Calculated properties

Calculations on GaIn₃Se₂S₂ in R3m (+2% biaxial strain in the (0001) plane) with PBEsol+D3 yield an energy relative to the unstrained cell of 5.693 meV/atom and a mean in-plane stress, positive in tension of 1.675 GPa.

With PET-OMat-S (machine-learned potential), we obtain for Sn₅S₂Se₂Te in R3m (+2.4% biaxial strain in the (10-10) plane, other dimensions held) an energy relative to the unstrained cell of 7.021 meV/atom and a mean in-plane stress, positive in tension of 1.521 GPa.

Calculations on Al₂GaScN₄ in Cmmm (-0.75% uniaxial strain along [100]) with TM yield an energy relative to the unstrained cell of 0.712 meV/atom and a uniaxial stress, positive in tension of -3.025 GPa.

With SevenNet-l3i5 (machine-learned potential), we obtain for SnNi₈ in I4/mmm (-3% biaxial strain in the (001) plane) an energy relative to the unstrained cell of 14.73 meV/atom and a mean in-plane stress, positive in tension of -7.213 GPa.

Calculations on zinc-blende HgSe (-2% biaxial strain in the (111) plane) with r2SCAN yield an energy relative to the unstrained cell of 6.037 meV/atom and a mean in-plane stress, positive in tension of -1.612 GPa.

Calculations on Cd₄Mg₂S₃Se₃ in P3m1 (-1% biaxial strain in the (0001) plane) with LDA yield an energy relative to the unstrained cell of 1.519 meV/atom and a mean in-plane stress, positive in tension of -0.951 GPa.

Calculations on 1T-PtS₂ in P3̄m1 (+3.38% shear strain between [1-100] and [0001]) with MACE-MPA-0+D3(BJ) (machine-learned potential) yield an energy relative to the unstrained cell of 0.881 meV/atom and a shear stress of 0.434 GPa.

Calculations on Al₂GaBN₄ in I4̄2m (-3% biaxial strain in the (001) plane, other dimensions held) with r2SCAN yield an energy relative to the unstrained cell of 31.30 meV/atom and a mean in-plane stress, positive in tension of -18.63 GPa.